r2SCAN meta-GGA predicts that a (001)-oriented MnAu₂Sn₆ surface (Immm) (7.1 Å thick film) (remark: doubtful: it includes the strain energy of another functional's geometry) has a surface energy σ of 0.5 J m-2.
DFT-LDA predicts that a (010)-oriented CoPt₂Ni₃ surface (Cm) (7.9 Å thick film) (remark: doubtful: it includes the strain energy of another functional's geometry) has a surface energy σ of 2.9 J m-2.
HSE06 hybrid DFT predicts that a (010)-oriented Cd₂HgZn₂S₅ surface (Cm) (4.0 Å thick film) has a surface energy σ of 0.3 J m-2.
SG4 predicts that a (110)-oriented Rh₃Cu₇ surface (C2/m) (14.1 Å thick film) (remark: doubtful: it includes the strain energy of another functional's geometry) has a surface energy σ of 2.2 J m-2.
DFT (PBEsol) gives a (101̄1)-oriented LiSnAs surface (R3̄m) (3.6 Å thick film) a surface energy σ of 0.5 J m-2.
r2SCAN+SOC gives a (110)-oriented Y₄AuAl₃ surface (P4/mmm) (7.6 Å thick film) (remark: doubtful: it includes the strain energy of another functional's geometry) a surface energy σ of 1.2 J m-2.
DFT (PBEsol) gives a (112̄0)-oriented AgCu₃Al₂ surface (P3m1) (4.1 Å thick film) a surface energy σ of 1.5 J m-2.
MACE-MPA-0 (machine-learned potential) gives a (001)-oriented Fe₂Pd₈Al surface (C2/m) (11.6 Å thick film) a surface energy σ of 1.7 J m-2.
DFT (PBEsol) predicts that a (110)-oriented Zr₂Al₃ surface (P4/m) (4.7 Å thick film) has a surface energy σ of 2.2 J m-2.
vdW-DF-C09 predicts that a (110)-oriented Sc₅RuPd₄ surface (P4/mmm) (4.6 Å thick film) (remark: doubtful: it includes the strain energy of another functional's geometry) has a surface energy σ of 1.7 J m-2.
HSEsol+SOC gives a (110)-oriented V₂Ir₃Al surface (P4/mmm) (7.9 Å thick film) (remark: doubtful: it includes the strain energy of another functional's geometry) a surface energy σ of 3.2 J m-2.
r2SCAN meta-GGA gives a (112̄0)-oriented KScSeTe surface (R3m) (6.1 Å thick film) a surface energy σ of 0.5 J m-2.
MS-B86bl gives a (001)-oriented Ag₃TeS₃ surface (P2₁/m) (8.1 Å thick film) a surface energy σ of 0.2 J m-2.
r2SCAN meta-GGA predicts that the (10-10) surface of Pd3Au3Ga2 (P-62m) (6.1 Å film) has a surface energy σ of 1.2 J m-2.
PET-MAD-S 1.6 (machine-learned potential) gives the (11-20) surface of YZr3C2S2 (P3m1) (8.6 Å film) a surface energy σ of 2.1 J m-2.
DFT (PBEsol) predicts that a (0001)-oriented Co₃Ga₄ surface (R3̄m) (19.2 Å thick film) has a surface energy σ of 1.5 J m-2.
DFT (PBEsol) gives a (001)-oriented Ti₃Nb₂C₄ surface (C2/m) (13.1 Å thick film) a surface energy σ of 2.6 J m-2.
MS-PBEl gives a (010)-oriented Y₂ScN₃ surface (Immm) (4.8 Å thick film) (remark: doubtful: it includes the strain energy of another functional's geometry) a surface energy σ of 0.9 J m-2.
r2SCAN+D3(BJ)+SOC predicts that a (100)-oriented HfTaN surface (P4/nmm) (8.2 Å thick film) (remark: doubtful: it includes the strain energy of another functional's geometry) has a surface energy σ of 3.0 J m-2.
HSE06 hybrid DFT predicts that a (100)-oriented Co₂Pd₂Ni₅ surface (C2/m) (5.1 Å thick film) (remark: doubtful: it includes the strain energy of another functional's geometry) has a surface energy σ of 1.6 J m-2.
HSE06 hybrid DFT gives a (010)-oriented Ru₃NiAl₆ surface (Amm2) (8.6 Å thick film) (remark: doubtful: it includes the strain energy of another functional's geometry) a surface energy σ of 2.0 J m-2.
r2SCAN meta-GGA predicts that the (010) surface of Y5HfP6 (C2/m) (17.6 Å film) has a surface energy σ of 1.5 J m-2.
DFT (PBEsol) predicts that a (100)-oriented Co₂Pt₃Ni₄ surface (C2/m) (10.4 Å thick film) has a surface energy σ of 2.8 J m-2.
HSE06 hybrid DFT predicts that a (100)-oriented In₂GaAl₂Sb₅ surface (I4̄m2) (4.5 Å thick film) has a surface energy σ of 0.4 J m-2.
SevenNet-l3i5 (machine-learned potential) gives a (001)-oriented FeZn₂ surface (Cmcm) (4.2 Å thick film) a surface energy σ of 1.1 J m-2.
DFT (PBEsol) gives a (100)-oriented Ag₄Al₅ surface (P1̄) (8.1 Å thick film) a surface energy σ of 1.1 J m-2.
r2SCAN+D3(BJ)-ATM gives a (112̄0)-oriented Sr₃SSe₂ surface (P3̄m1) (4.3 Å thick film) a surface energy σ of 0.8 J m-2.
r2SCAN+rVV10 gives the (0001) surface of Fe2Ni7 (P-31m) (6.0 Å film) (remark: doubtful: it includes the strain energy of another functional's geometry) a surface energy σ of 2.3 J m-2.
r2SCAN meta-GGA gives the (110) surface of K2Pt (Fm-3m) (10.6 Å film) a surface energy σ of 0.3 J m-2.
DFT (PBEsol) gives a (010)-oriented CsKPt₂O₄ surface (Amm2) (10.2 Å thick film) a surface energy σ of 0.1 J m-2.
PET-OMat-S (machine-learned potential) predicts that a (112̄0)-oriented Co₂Pt₂Ni₃ surface (R3̄m) (5.2 Å thick film) has a surface energy σ of 2.2 J m-2.
DFT (PBEsol) predicts that a (100)-oriented CdHg₂SeTe₂ surface (Imm2) (6.8 Å thick film) has a surface energy σ of 0.2 J m-2.